HSE predicts that NaTlS (space group P4/nmm) has a static dielectric constant κ of 22.5.
r²SCAN+rVV10 predicts that monoclinic Sc2Te9 (space group C2/m) (no spin) has a mean atomic volume of 32.2 Å³ per atom.
BSE on r²SCAN predicts that rhombohedral NF7C (space group R3m) has a linear dichroism at the N 1s absorption edge of 12.026 Mb and an E_CBM − E_peak for the first N K-edge XANES peak (BSE) of 9.8 eV.
r²SCAN, for the best-conducting or the mean polarisation predicts that orthorhombic PtLu (space group Pnma) (remark: above a zero of ε1 at 2.18 eV that is too damped to count) has an energy of the first plasmon for the polarisation of highest conductivity or averaged over polarisations of 13.75 eV.
Experimentally, SiO2 (amorphous, fused silica) has a bulk modulus of 36.6 GPa. r²SCAN predicts that tetragonal SiO2 (silica) (space group I-42d) has a compression modulus of 26 GPa.
r²SCAN predicts that MS2-lithium monoboride has a mean atomic volume of 11.7 Å³ per atom.
optB86b-vdW gives orthorhombic NbO2Cl (niobium dioxide chloride) (space group Ama2) a formation enthalpy of -2.41 eV atom⁻¹.
r²SCAN gives orthorhombic Rh4SrNaB4 (space group F222) a magnetic moment per atom of 0.00 μB/atom.